harmonic transition-state theory on rev-vdW-DF2 gives NH3* → NH2* + H* on Mo(110) precovered with 3.6 Br/nm² (supercell area of 1.12 nm²) (remark: this method missed its lab check on clean surfaces' barriers; any barrier to entering the layer is left out) a log10 of the reaction probability per collision from the gas (300 °C, if the layer doesn't block it) of -0.1.